Q: What does r2SCAN+rVV10 give for hexagonal CsBiTe₂ (cesium bismuth telluride) in P6₃/mmc, no. 194?
A: The magnetization M is 0.00 μ_B/atom.

Task: estimate the r2SCAN+rVV10 result for trigonal CaSnF₆ (calcium tin fluoride) in P-31c, no. 163.
Answer: magnetization M 0.00 μ_B/atom

Q: What does r²SCAN give for trigonal Li₄Ba₃SrAs₄ (lithium barium strontium arsenide) in P-3m1, no. 164?
A: The magnetization M is 0.00 μ_B/atom.

Task: estimate the r²SCAN result for orthorhombic Nb₅IrB₄ (niobium iridium boride) in Pmmn, no. 59.
Answer: magnetization M 0.00 μ_B/atom

Task: estimate the r²SCAN result for rhombohedral Sc₆IrO₁₂ (scandium iridium oxide) in R-3, no. 148.
Answer: magnetization M 0.00 μ_B/atom

Task: estimate the r2SCAN+D4 result for BSCl in P-3m1.
Answer: magnetization M 0.00 μ_B/atom

Q: What does r²SCAN give for B4O3N2 in Cm?
A: The magnetization M is 0.00 μ_B/atom.

Task: estimate the r²SCAN result for monoclinic KHg₂AlO₄ (potassium mercury aluminum oxide) in P2/c, no. 13.
Answer: magnetization M 0.00 μ_B/atom